First-principles data

DFT-HSE06 gives Na2AuP in Cmcm (remark: with a line 88% as strong at 317 cm⁻¹) a frequency of the most intense IR-active phonon with the HSE06 hybrid functional of 250 cm^-1.